Calculated properties

At the HSE level, CaAuCu<sub>4</sub> (space group F-43m, #216) shows a computed band-gap energy of 0.00 eV.
At the r²SCAN level, RbMg<sub>3</sub>ZnPAs<sub>2</sub> (space group Pmm2, #25) shows an average ε<sub>∞</sub> of 6.947 and a static refractive index n(0) averaged over directions of 2.636.
According to r2SCAN+SOC, LiMgLaPd<sub>2</sub> (space group I-4m2, #119) (+1.6% uniaxial strain along [100]) has an average volume per atom of 20.5 A^3/atom.
According to rSCAN, Ti<sub>2</sub>VRh (space group P4/mmm, #123) has a mean density of states in a window of roughly ±0.2 eV centred on E<sub>F</sub> of 0.954 states/eV per atom and an average Fermi velocity of 3.441 10⁵ m/s.
According to rev-vdW-DF2, 3R-MoTe<sub>2</sub> (at 3 GPa) has a computed band-gap energy of 0.47 eV. When MoTe2 (P63/mmc) is measured, the band gap is 1.04 eV (unstrained, layered flake in photodetector).
According to HSE, BeCu2SnSe3S (space group P1) has a crystallographic density D<sub>x</sub> of 5.200 g/cm^3, an average nearest-neighbour interatomic distance of 2.257 Å, a length of lattice vector a of 5.538 Å, a b of 5.566 Å, a unit cell dimension c of 6.673 Å and a mean Se–neighbor distance (4 nearest neighbors) of 2.424 Å.
According to MACE-MPA-0 (machine-learned potential), Ga<sub>2</sub>PAs (space group Pmc2<sub>1</sub>, #26) has an average volume per atom of 22.3 A^3/atom.
At the AM05 level, HfCuGe (space group P6<sub>3</sub>/mmc, #194) shows a mean density of states in a window of roughly ±0.2 eV centred on E<sub>F</sub> of 0.363 states/eV per atom.
At the r²SCAN level, ScHf<sub>4</sub>Cu (space group P4/mmm, #123) shows an average volume per atom of 21.1 A^3/atom.
According to HSE12, WFe<sub>3</sub>Si<sub>2</sub> (space group P4/mmm, #123) (+1.5% uniaxial strain along [100]) has an average volume per atom of 10.9 A^3/atom.
At the r2SCAN+D3(BJ) level, CuAuSn (space group F-43m, #216) shows a mean density of states in a window of roughly ±0.2 eV centred on E<sub>F</sub> of 0.325 states/eV per atom and an average Fermi velocity of 12.71 10⁵ m/s.
According to LDA, Mo<sub>4</sub>S<sub>7</sub>Se (space group Cm, #8) has a computed minimum direct band gap of 1.447 eV.
According to MACE-MPA-0 (machine-learned potential), Sn<sub>4</sub>SeS<sub>5</sub> (space group Pm, #6) (remark: doubtful: it includes the strain energy of another functional's geometry) has an alloy formation enthalpy from the R-3m parent compounds Sn<sub>2</sub>Se<sub>3</sub> and Sn<sub>2</sub>S<sub>3</sub> of -0.957 meV atom⁻¹.
At the r2SCAN+rVV10 level, TaNiAl (space group P-6m2) (on the lattice of TaNiGa) shows a mean density of states in a window of roughly ±0.2 eV centred on E<sub>F</sub> of 0.627 states/eV per atom, an average Fermi velocity of 2.638 10⁵ m/s, a spin polarisation in the vicinity of the Fermi level of -32.82 % and a largest single-site spin moment (m<sub>max</sub>) of 0.212 μB.
According to r²SCAN, Ga<sub>4</sub>SnBi<sub>2</sub>Se (space group I-42m, #121) (remark: without LO-TO splitting) has a highest Γ-point phonon frequency of 217 1/cm.
At the r²SCAN level, Ruddlesden-Popper Sr<sub>2</sub>TiO<sub>4</sub> (+0.5% biaxial strain in the (110) plane) shows a strain energy per atom of 0.489 meV atom⁻¹ and a ⟨σ<sub>∥</sub>⟩ (tension positive) of 1.386 GPa.
At the vdW-DF-cx level, CuO (space group P4<sub>2</sub>/mmc, #131) (+1.5% biaxial strain in the (100) plane) shows a wavenumber of the lowest-lying optical phonon at the Brillouin zone centre (negative if imaginary) of 149.7 1/cm.
At the HSEsol level, NaInSe<sub>2</sub> (space group R-3m, #166) shows a computed band-gap energy of 1.80 eV.
According to LDA, MgYAgCu (space group F-43m, #216) has a mean density of states in a window of roughly ±0.2 eV centred on E<sub>F</sub> of 0.760 states/eV per atom and an average Fermi velocity of 4.851 10⁵ m/s.
At the r²SCAN level, Rb<sub>2</sub>HfCl<sub>2</sub>I<sub>4</sub> (space group C2/m, #12) (remark: without LO-TO splitting) shows a highest Γ-point phonon frequency of 292 1/cm.
At the vdW-DF-cx level, NbNi5 (space group P-62m) shows an E<sub>form</sub> of -0.20 eV per atom.
According to GGA-PBEsol, Ta<sub>3</sub>W<sub>4</sub>Ru (space group Pmm2, #25) has an E<sub>form</sub> of 0.08 eV per atom.
According to HSE, Rb2GeCl5Br (space group I4mm) has a computed band-gap energy of 3.08 eV.
According to PET-MAD-S 1.6 (machine-learned potential), Li5HF4 (space group R-3m) has an average volume per atom of 8.0 A^3/atom.